Simulation summary

According to PET-OMat-S (machine-learned potential), the (100) surface of WTaSi₄ in No. 65 (4.6 Å film) has a surface energy per unit area of 1.87 J/m².

According to PET-OMAD-S+D3(BJ) (machine-learned potential), the (010) surface of Sc₃Lu₂N₅ in No. 71 (9.2 Å film) has a surface energy per unit area of 1.83 J/m².

According to PET-OMAD-S (machine-learned potential), the (111) surface of Rh in Fm-3m (8.7 Å film) has a surface energy per unit area of 2.17 J/m².

At the PBEsol level, the (001) surface of Pb₃S₂Se in No. 71 (12.7 Å film) shows a surface energy per unit area of 0.42 J/m².

According to PBE, the (11-20) surface of GeSnSSe in R3m (8.0 Å film) (remark: doubtful: it includes the strain energy of another functional's geometry) has a surface energy per unit area of 0.12 J/m².

According to r2SCAN, the (110) surface of CuTe in No. 225 (7.6 Å film) (remark: doubtful: it includes the strain energy of another functional's geometry) has a surface energy per unit area of 0.57 J/m².

According to PBEsol, the (010) surface of HfTiN in Cmmm (11.2 Å film) has a surface energy per unit area of 2.85 J/m².

At the MACE-MPA-0 (machine-learned potential) level, the (10-10) surface of Sn₃STe₂ in No. 164 (15.0 Å film) shows a surface energy per unit area of 0.20 J/m².

At the PBEsol level, the (10-10) surface of GaSc₂N₃ in No. 164 (8.1 Å film) shows a surface energy per unit area of 2.85 J/m².

At the r2SCAN level, the (001) surface of MnP-type NiSi (13.8 Å film) (remark: doubtful: it includes the strain energy of another functional's geometry) shows a surface energy per unit area of 2.05 J/m².

At the rigid-ion Morse (force field) level, the (11-20) surface of AlCu₂ScO₄ in No. 164 (6.0 Å film) shows a surface energy per unit area of 1.01 J/m².

According to r2SCAN, the (001) surface of scheelite-type MoSrO₄ (9.1 Å film) has a surface energy per unit area of 0.52 J/m².